* Mn-decorated bcc Mo Σ11(113)[1-10] symmetric tilt GB, substitutional (Mo replaced), solute loading 3.04 atoms per nm²: PBEsol + Landauer transport (remark: the same calculation in r2SCAN missed its lab check on pure metals' clean boundaries; the functionals differ widely on the added resistance; what a magnetic solute adds depends strongly on the functional; the functionals differ on the solute's moment; may not be converged; its magnetic state is unsure) AR_↑ 1.74 fΩ m², specific resistance, ↓ spin channel only 1.74 fΩ m²
* bare Co(0001), C atom (bonded to 2 H, C and Al; C-C 1.53 Å, C-Al 2.03 Å) of intact adsorbed AlEt3, coverage 1.19 per nm²: r²SCAN+rVV10 (remark: partly dissociated, with a bond stretched by over 18%; at best metastable, as a reacted form is lower) shortest C–H bond length 1.10 Å, max. C-H bond distance 1.11 Å, height above the topmost non-hydrogen atom of the adsorbate-free surface 2.6 Å
* β-Ga2O3, carbon-vacancy pair (C_O–V_O), O sites with 3 Ga ligands, mean bond length 1.91 Å, and 4 Ga ligands, mean bond length 2.01 Å, net spin moment 0 μB when the charge is +2 and 1 μB when it is +1, metastable geometry at charge +2: HSE06 (remark: one charge is never the lowest (negative U); such values missed their lab check) lattice relaxation energy in charge state +2, starting from the relaxed structure of charge state +1 0.93 eV, Huang-Rhys parameter for charge state +2, from the relaxed geometry of charge state +1 20, effective phonon frequency ħΩ for charge state +2 in the +2/+1 configuration coordinate diagram 40 meV, lattice relaxation energy in charge state +1, starting from the relaxed structure of charge state +2 0.95 eV, Huang-Rhys parameter for charge state +1, from the relaxed geometry of charge state +2 20, effective phonon frequency ħΩ for charge state +1 in the +2/+1 configuration coordinate diagram 40 meV
* PH3* → PH2* + H* on Rh(100): rev-vdW-DF2 (remark: this method missed its lab check; the saddle is mainly another motion than the bond's breaking) Ea from the adsorbed reactant 0.03 eV, transition-state energy referenced to the vapor-phase reactant -1.73 eV
* Si on Se's site in free-standing monolayer 1T-SnSe2: dielectric-dependent range-separated hybrid r²SCAN (remark: the same atoms are lower as another defect; one charge is never the lowest in HSE06 (negative U); a charge is only barely stable; such values missed their lab check) (1−/0) acceptor level above the valence band 2.30 eV, (1−/0) acceptor level below the conduction band 0.06 eV, position of the 0/-1 defect transition level relative to E_vac -4.74 eV
* zinc blende AlAs in F-43m, aluminum-on-arsenic antisite (Al_As), total spin moment of 3 μB in the +1 charge state and 2 μB in the 0 charge state: HISS + one-dimensional multiphonon theory with HSE06 coupling (remark: the carrier changes its orbital on the way; such values missed their lab check badly, and real capture can be far faster) direct multiphonon hole capture cross-section at 300 K, charge state 0 6.4e-19 cm²
* bare Pt(111), Cl atom (bonded to 3 Pt of the surface) of the adsorbed product of the step WCl5 → WCl4* + Cl*, coverage 0.94 per nm²: RPBE ΔSCF on r²SCAN+rVV10 geometries (remark: not checked against measurements; the program warned about the relaxation's electronic state; the product may have lower forms) ΔBE(Cl 2p3/2) vs. Cl bonded to H in HCl(g) (adsorbate-free surface work function Φ added) -3.36 eV
* Ge(001)-2x1:Cl, reaction P(SiH3)3(g) + Cl* → P(SiH3)2* + SiH3Cl(g) (exchange with a surface group; the two bonds swap partners) at a surface Ge atom, surface cell area 2.56 nm²: transition-state theory on rev-vdW-DF2//r²SCAN+rVV10 (remark: not checked against measurements) lg(r/s⁻¹) per free surface site, gas → TS, 1 Torr, 300 °C -5.2, lg(r/s⁻¹) per free surface site, gas → TS, 1 Torr, 400 °C -4.6, lg(r/s⁻¹) per free surface site, gas → TS, 1 Torr, 500 °C -4.2, log10 k (s⁻¹) for barrier crossing from the adsorbed state, 300 °C 4.8, log10 k (s⁻¹) for barrier crossing from the adsorbed state, 400 °C 5.7, log10 k (s⁻¹) for barrier crossing from the adsorbed state, 500 °C 6.3
* O-vacancy defect near the interface of an amorphous HfO2 film on amorphous SiO2 (model #2), 1.2 Å into the amorphous SiO2 from interface 1, total charge 0, reaction: Si-Si + H2O → Si-OH + H-Si: HISS (remark: one path at one site in one model; not checked against measurements) Ea,fwd 2.24 eV, reverse barrier 2.53 eV, energy change of the reaction (products minus reactants) -0.30 eV
* AlCo in Pm-3m, randomly placed interstitial C atoms, c = 6.1/100 per lattice site, FM starting guess: PBEsol (remark: not fully relaxed) density of states at the Fermi level 0.48 states/(eV atom)
* wurtzite ZnO in P63mc, Al on Zn's site next to Na on Zn's site, in its lowest form at each charge: r2SCAN (remark: not checked against measurements) P_min (q = 0), lowest principal value of the elastic dipole tensor Pij (P > 0 for expansion) 0.1 eV, intermediate principal elastic dipole component, charge 0 (sign convention: positive = expansive) 1.0 eV, P1 in the 0 charge state (elastic dipole principal values ordered P1 ≥ P2 ≥ P3, positive for dilatation of the crystal) 2.4 eV
* amorphous In-Zn mixed oxide with a molar In-to-Zn ratio of 5:1, O atom (bonded to 4 In; 3.87 Å from the defect) at interstitial H (charge +1; as a hydroxyl; nearest metals Zn at 2.4 Å, In at 2.6 Å, In at 2.7 Å, In at 3.0 Å and In at 3.1 Å): LAK on r²SCAN geometries (remark: such values missed their lab check; a learned potential made the glass) ¹⁷O QCC (C_Q) 2.68 MHz
* a-In–Ga–Zn–O with cation ratio In:Ga:Zn = 1:3:6, O atom (bonded to 1 In, 1 Ga and 2 Zn; 2.70 Å from the defect) at an O vacancy with one H 2.4 Å away (charge -1; as H on metal; the missing O was bonded to 2 In, 1 Ga and 1 Zn; the metals nearest to the vacant site are In at 1.7 Å, Ga at 1.9 Å, Zn at 2.3 Å, In at 2.6 Å and Zn at 3.4 Å): r2SCAN (remark: such values missed their lab check; a learned potential made the glass; it may ionize in a larger cell; metals trap two of the electrons, and in HSE06 such forms are almost never as stable as charge +1) ¹⁷O QCC (C_Q) -2.99 MHz, electric-field-gradient (EFG) asymmetry η 0.53
* interstitial O in amorphous In-Ga-Zn oxide (In:Ga:Zn = 1:2:1), mean over sites: HSE06 (remark: a learned potential made the glass; not checked against measurements; it may sooner change its charge at most sites; a lower hop is often missed) lowest single-hop barrier (charge 0, the O-O bond passes to another pair of O) 1.55 eV
* monolayer MgBr2 on monolayer HfSe2 in antiparallel AbC AcB stacking, stacking written from the bottom layer up, anion sites capitalized, lattice mismatch fully accommodated by strain: rev-vdW-DF2 (remark: not checked against measurements) VBM relative to the vacuum level above -5.632 eV, CBM energy referenced to the top-surface vacuum level -5.017 eV
* bare bixbyite Y2O3(111) surface, reaction Y* + 3 HCl(g) + PEt3(g) → Y vacancy holding 3 H + YCl3(PEt3)(g) at a top Y atom (originally bonded to 5 O), surface unit cell of 1.94 nm²: HSE06-D3(BJ)//r²SCAN+rVV10 (remark: not checked against measurements) total reaction energy per atom removed -1.85 eV